orthorhombic FeNi2Sn3 (Cmmm) | r2SCAN | volume 17.5 Å^3/atom